DFT results

formula & system & theory & remark & result \\
\hline
pristine W(110) & ordered monolayer of the thiol C4H10S (R-SH → RS* + ½ H2, R = butyl), 1-molecule cell, 3.54 molecules/nm² & BEEF-vdW on rev-vdW-DF2 geometries & this kind of calculation missed its lab check; such changes were mostly too negative & work function shift relative to the uncoated surface -1.65 eV \\
pristine α-Al$_2$O$_3$(0001) & ordered monolayer of the carboxylic acid C12H22O2 (R-COOH → RCOO* + H*, R = undec-10-enyl, H* on a surface anion), 2-molecule cell, 3.41 molecules/nm² & optB88-vdW on rev-vdW-DF2 geometries & this kind of calculation missed its lab check; such changes were mostly too negative & work function change upon coating (vacuum level shift, no band bending) -0.57 eV \\
pristine Cu(100) & ordered monolayer of the sulfonic acid C12H26O3S (R-SO3H → RSO3* + ½ H2, R = dodecyl), 1-molecule cell, 3.94 molecules/nm² & r²SCAN+rVV10 on rev-vdW-DF2 geometries & this kind of calculation missed its lab check; such changes were mostly too negative & work function shift relative to the uncoated surface -2.02 eV \\
clean Cu$_2$O(111) & ordered monolayer of the thiol C4H10S (R-SH → RS* + H*, R = butyl, H* on a surface anion), 3-molecule cell, 4.84 molecules/nm² & BEEF-vdW on rev-vdW-DF2 geometries & this kind of calculation missed its lab check; such changes were mostly too negative; a non-stoichiometric surface may be more stable; the molecules pull a cation off the surface, and may etch it & work function change upon coating (vacuum level shift, no band bending) -0.96 eV \\